compound	space group	method	ΔH_f [eV per atom]
RaSiI6	C2/c	r²SCAN+rVV10	-0.86
Cs2LiGdI6	P63mc	GGA-PBE	-1.42
BaRhO3	Pm-3m	GGA-PBEsol	-1.64
Cu3SnI6	P312	r²SCAN+rVV10	-0.27
TlBO3	Pnma	r²SCANh	-1.53
VWO4	C2/m	r²SCAN+U	-2.32
YTi2C2	P-3m1	r²SCAN	-0.55
RuPt2Al3	P-3m1	r²SCAN	-0.94